Computed values

Compound	Space group	Functional	Result
SrNi2S3	P41212	r²SCAN shifted to the HSE06 gap	refractive index at long wavelengths 2.65; electronic permittivity 7.04; refractive index at 589 nm 2.95; birefringence at long wavelengths 0.330; birefringence at 589 nm 0.504; onset of direct absorption at 1 per μm 2.50 eV
Ti₄NbNi₄P₄ (titanium niobium nickel phosphide)	I4/m, #87	DFT (r2SCAN)	nearest neighbours (Ni–P) 2.20 Å; nearest neighbours (Ti–P) 2.55 Å; nearest neighbours (Nb–P) 2.57 Å
Pb₅Cu(SeO₃)₄Cl₄	C2/c, #15	DFT (r2SCAN)	energy of formation -1.14 eV per atom
RaPuF6	R-3m	r²SCAN shifted to the HSE06 gap	refractive index at long wavelengths 1.36; electronic permittivity 1.86; refractive index at 589 nm 1.37; birefringence at long wavelengths 0.016; birefringence at 589 nm 0.017; Abbe number 71
CsPbBiCl₆ (cesium lead bismuth chloride)	P312, #149	r²SCAN shifted to the HSE06 gap+SOC	refractive index at long wavelengths 1.87; electronic permittivity 3.48; refractive index at 589 nm 1.94; birefringence at long wavelengths 0.020; birefringence at 589 nm 0.025; Abbe number 15
intermetallic Ti₆InGa₂	P4₂/mnm, #136	DFT (r2SCAN)	states at the Fermi level per eV per atom of its element (Ti 3d) 0.48; states at the Fermi level per eV per atom of its element (In 5s) 0.016; states at the Fermi level per eV per atom of its element (In 5p) 0.11; states at the Fermi level per eV per atom of its element (Ga 4s) 0.009; states at the Fermi level per eV per atom of its element (Ga 4p) 0.17
RbTl₂UCl₈ (rubidium thallium uranium chloride)	P2/m, #10	r²SCAN+rVV10	mean Bader basin volume (Rb) 29.4 Å³; mean Bader basin volume (Tl) 32.9 Å³; mean Bader basin volume (U) 17.4 Å³; mean Bader basin volume (Cl) 32.8 Å³
Ba₃CaRu₂O₉ (barium calcium ruthenium oxide)	P3̄m1, #164	GW (G0W0@r²SCAN)	computed band gap 1.96 eV